Computed values

Formula  Space group  Case  Functional  Remark  Result
FeSi-type RuSi  P213  +1.5% biaxial strain in the (001) plane  DFT (LDA)  -  elastic strain energy 5.771 meV per atom; ⟨σ_∥⟩ (tension positive) 4.744 GPa
orthorhombic HfTi3N4  Cmmm, orthorhombic  biaxially strained by -1% in the (001) plane  PET-OMAD-S (machine-learned potential)  -  elastic strain energy 3.049 meV per atom; ⟨σ_∥⟩ (tension positive) -5.027 GPa
rhombohedral Li2TaNbO6  R3, rhombohedral  -0.8% strain applied along the [11-20] axis  PET-MAD-S 1.6 (machine-learned potential)  -  elastic strain energy 0.348 meV per atom; uniaxial tensile stress (negative in compression) -1.427 GPa
monoclinic Ru2Co4NiPt  P2/m, monoclinic  biaxially strained by +1.5% in the (010) plane  MACE-MPA-0 (machine-learned potential)  -  elastic strain energy 7.041 meV per atom; ⟨σ_∥⟩ (tension positive) 5.879 GPa
WSSe  -  two-dimensional (2D) nanosheet, uniaxial strain ε_xx = +1.5%, x ∥ shortest lattice vector  DFT (PBEsol)  -  elastic strain energy 2.577 meV per atom; uniaxial membrane stress (negative in compression) 1.927 N/m
spinel cadmium gallate  Fd-3m, cubic  -1% strain applied along the [110] axis  DFT (PBE)  -  elastic strain energy 0.716 meV per atom; uniaxial tensile stress (negative in compression) -1.622 GPa
trigonal tellurium  P3121, trigonal  under uniaxial strain of +1.5% in the [11-20] direction, other dimensions fixed  PBE+D3(BJ)  -  elastic strain energy 1.260 meV per atom
SiGe  P3m1  +3% biaxial strain in the (11-20) plane, other dimensions held  DFT (PBEsol)  doubtful  elastic strain energy 22.51 meV per atom